Simulation summary

We ran TM on the rhombohedral FrNbF6 (11-20) surface (space group R-3) (4.1 Å thick) and found that its ionization energy is 9.32 eV.

When the (110) surface of CaInBr3 (space group Cmcm) (8.0 Å film) is calculated with DFT-PBEsol, the ionization energy is 5.82 eV.

When the (110) surface of SnGe2Se2Te (space group Cmc21) (11.4 Å film) is calculated with DFT (LDA), the ionization energy is 4.76 eV.

When the monoclinic Bi3SbTe6 (010) surface (space group P2_1/m) (8.6 Å thick) is calculated with DFT-PBEsol, the ionization energy is 4.90 eV.

We ran r2SCAN+rVV10+SOC on a sheet of LaTlI (space group P-3m1) (1 layer) and found that its ionization energy is 4.00 eV.

When the (100) surface of NaBeP (space group P4/nmm) (9.4 Å film) is calculated with DFT-PBEsol, the ionization energy is 3.70 eV.

We ran r2SCAN+D3(BJ) on a sheet of TaMoReSe6 and found that its ionization energy is 5.30 eV.

When the tetragonal CaTaNO2 (100) surface (space group I4/mcm) (5.4 Å thick) is calculated with DFT-PBEsol, the ionization energy is 5.08 eV.